First-principles data

At the r2SCAN level, ordered Cr$_2$Se$_{1.5}$S$_{1.5}$ (space group R3, rhombohedral) shows a maximum spin moment within an atomic sphere of 2.76 Bohr magnetons.

At the r2SCAN level, BaIrZnIn2 (space group P4/mmm) shows an imaginary part of the dielectric constant due to interband transitions at 0.5 eV of 2.5, an imaginary part of the dielectric constant due to interband transitions at 0.75 eV of 3.8, an imaginary part of the dielectric constant due to interband transitions at 1 eV of 6.3, an imaginary part of the dielectric constant due to interband transitions at 1.25 eV of 9.9, an imaginary part of the dielectric constant due to interband transitions at 1.5 eV of 13 and an imaginary part of the dielectric constant due to interband transitions at 2 eV of 17.

At the r2SCAN level, Zn$_7$Au$_4$La$_3$ (space group C2/m, monoclinic) shows a 3d orbital population per Zn atom (occupied states) of 10 and an occupied Zn 3d band center relative to the Fermi level of -7.47 eV.

According to r2SCAN, ordered Ta$_{0.5}$Nb$_{0.5}$Pt (space group Cmmm, orthorhombic) has an imaginary part of the dielectric constant due to interband transitions at 0.5 eV of 20, an imaginary part of the dielectric constant due to interband transitions at 0.75 eV of 21, an imaginary part of the dielectric constant due to interband transitions at 1 eV of 27, an imaginary part of the dielectric constant due to interband transitions at 1.25 eV of 32, an imaginary part of the dielectric constant due to interband transitions at 1.5 eV of 36 and an imaginary part of the dielectric constant due to interband transitions at 2 eV of 33.

At the r2SCAN+U+rVV10 level, VMnTlCl$_6$ (space group C2, monoclinic) shows a J$_s$ of 0.33 T.

According to r2SCAN, Al$_6$AgSr (space group P4/mmm, tetragonal) has a bulk elastic modulus of 66 GPa.

At the r2SCAN level, CoFeTaSc (space group F$\bar{4}$3m, cubic) shows a local magnetic moment on Sc of -0.26 Bohr magnetons, a local magnetic moment on Ta of -0.38 Bohr magnetons, a local magnetic moment on Fe of 1.20 Bohr magnetons and a local magnetic moment on Co of 1.22 Bohr magnetons.

According to r2SCAN, Ga$_2$Zr (space group Imma, orthorhombic) has a bare conduction-electron plasma energy E$_p$ of 2.78 eV, a lowest bare plasma energy over all polarisations of 2.61 eV, a first (lowest) plasmon energy of 15.50 eV, a fraction of incident sunlight absorbed by an opaque specimen of 44 %, a light transmittance τ$_v$ of a 10 nm layer of 20 % and a width of the energy range where the principal components of Re ε differ in sign of 0.00 eV.

At the r2SCAN level, Ni$_{14}$CrW (space group P4/mmm, tetragonal) shows a local magnetic moment on W of -0.03 Bohr magnetons and a local magnetic moment on Cr of -2.64 Bohr magnetons.

According to r2SCAN, Ni$_2$CaGe$_2$ (space group I4/mmm, tetragonal) has a 3d orbital population per Ni atom (occupied states) of 8.9, an occupied Ni 3d band center relative to the Fermi level of -2.11 eV, a 4s orbital population per Ge atom (occupied states) of 1.5, an occupied Ge 4s band center relative to the Fermi level of -9.13 eV, a 4p orbital population per Ge atom (occupied states) of 3.3 and an occupied Ge 4p band center relative to the Fermi level of -3.35 eV.

According to r2SCAN+rVV10, InCu$_2$Te$_2$S (space group Cc, monoclinic) has a principal component of the electric field gradient at the indium site of -3.87 ×10²¹ V/m², an EFG asymmetry parameter η at the In site of 0.60, an absolute value of eQV_zz/h at the indium nucleus of 72.2 MHz, a frequency of the uppermost In NQR line of 11.7 MHz, a principal component of the electric field gradient at the sulfur site of 4.99 ×10²¹ V/m² and an EFG asymmetry parameter η at the S site of 0.13.

At the r2SCAN shifted to the HSE06 gap level, silver hexathiohypodiphosphate (Ag$_2$PS$_3$) (space group P2$_1$2$_1$2$_1$, orthorhombic) shows a refractive index along the a axis at 589 nm of 2.77, a refractive index along the b axis at 589 nm of 2.81 and a refractive index along the c axis at 589 nm of 2.65.

At the r2SCAN level, Mg2HfTa3N6 (space group C2/m) shows a principal component of the electric field gradient at the magnesium site of -0.36 ×10²¹ V/m², an EFG asymmetry parameter η at the Mg site of 0.05, an absolute value of eQV_zz/h at the magnesium nucleus of 1.75 MHz, a frequency of the uppermost Mg NQR line of 0.526 MHz, a principal component of the electric field gradient at the hafnium site of 7.68 ×10²¹ V/m² and an EFG asymmetry parameter η at the Hf site of 0.36.

According to r2SCAN+U, CaMn$_2$P$_4$O$_{14}$ (space group P1, triclinic) has an average Bader volume of Ca of 13.0 Å^3, an average Bader volume of Mn of 8.1 Å^3, an average Bader volume of P of 2.8 Å^3 and an average Bader volume of O of 16.0 Å^3.

At the r2SCAN+rVV10 level, Bi$_2$RuLa$_4$ (space group I4/mmm, tetragonal) shows a volume-normalized absorption cross section of a small nanosphere in water (400–700 nm) of 13 μm²/μm³ and a volume-normalized absorption cross section of a small nanosphere in water (700–1350 nm) of 7.5 μm²/μm³.

At the r2SCAN+rVV10 level, Sn3O4 (space group P21/c) shows an electron effective mass m* of 0.57 m0.